{"compound": "Be-for-Ta substitution in amorphous Ni50Ta50", "system": "averaged over sites", "method": "PBEsol on r2SCAN geometries", "remark": "not checked against measurements; a learned potential made the glass; only 2 sites gave a value", "substitution energy (against bulk Be and bulk Ta) [eV]": -0.01}
{"compound": "amorphous HfO2 with 6.7 OH per nm²", "system": "surface Hf atom (bonded to 6 O, and to O of the adsorbate; 3.0 Å below the adsorbate-free surface's top heavy atom) beside the adsorbed product of the step O-H* + Ti(OiPr)4 → O-Ti(OiPr)3* + iPrOH, coverage 0.84 per nm²", "method": "PBEsol ΔSCF on r2SCAN+rVV10 geometries", "remark": "its lab check passed, but had no case like this; one small patch, and a learned potential made the glass; its calibration, in a metal, may not carry over; the product may have lower forms; less sure for a transition metal in a compound", "core-level Hf 4f7/2 binding energy (from the vacuum level of the adsorbate-free surface, calibrated to one measured line) [eV]": 20.59}
{"compound": "wurtzite CdS", "space_group": "P63mc", "system": "K on Cd's site, with the pure elements as reservoirs", "method": "r2SCAN+rVV10 with HSE06 band edges", "remark": "not converged with the cell's size; not checked against measurements", "formation energy with Fermi level in mid gap [eV]": 0.71, "most stable charge with Fermi level in mid gap [e]": -1}
{"compound": "zinc-blende InP", "space_group": "F-43m", "system": "N on P's site next to O on P's site, charge 0, spin 1/2, about Cs symmetry, nucleus: In with 1 N at 2.25 Å and 2 P at 2.63 Å, with the most spin", "method": "DD-PBE0 on HSE06 geometries", "remark": "the isotropic part lacks core polarization", "isotropic ¹¹⁵In hyperfine coupling a [MHz]": 3021, "axial ¹¹⁵In hyperfine coupling b (A∥ = a + 2b) [MHz]": 73.2}